{"compound": "MgAg2SnTeSe3", "space_group": "No. 8", "method": "HSE12s", "remark": "doubtful: it includes the strain energy of another functional's geometry", "energy of mixing from MgAg2SnTe4 and MgAg2SnSe4 in the I-42m structure [meV/atom]": 6.678}